First-principles data

Ca6SeTe2S3 in C2, #5
functional: hybrid DFT (HSE06)
calculated band gap: 2.49 eV

Ti3Zn2Cd in Cmmm, #65
functional: DFT-PBEsol
compression modulus: 110 GPa